Computed values

Ti2Si3C5 (I-4m2) by PBEsol (remark: doubtful: the gap is so narrow that the bands may be inverted) -> m_h* (harmonic average over directions) 0.678 m_0
tetragonal Ga1 Li2 S4 Sc1 (I-4) by HSE06 (remark: doubtful) -> m_h* (harmonic average over directions) 1.704 m_0